First-principles data

aluminium nitride, Zn_Al–Li_Al center, charge 0, spin 3/2, about Cs symmetry, nucleus: N with 2 Al at 1.86 Å, 1 Li at 1.96 Å and 1 Zn at 2.04 Å, 3.46 Å from the atom with the most spin / HSE06 hybrid DFT / principal ¹⁴N hyperfine value (smallest in size) -4.53 MHz / principal ¹⁴N hyperfine value (middle in size) -5.04 MHz / principal ¹⁴N hyperfine value (largest in size) 27.3 MHz / core-polarization part of the isotropic ¹⁴N hyperfine coupling -11.1 MHz
gallium mononitride, H_i–Mn_Ga center, charge 0, spin 5/2, about C3v symmetry, nucleus: N with 1 H at 1.01 Å and 3 Ga at 1.95 Å, 2.92 Å from the atom with the most spin / HSE06 hybrid DFT / principal ¹⁴N hyperfine value (smallest in size) 1.42 MHz / principal ¹⁴N hyperfine value (middle in size) 1.42 MHz / principal ¹⁴N hyperfine value (largest in size) 3.62 MHz / core-polarization part of the isotropic ¹⁴N hyperfine coupling -0.57 MHz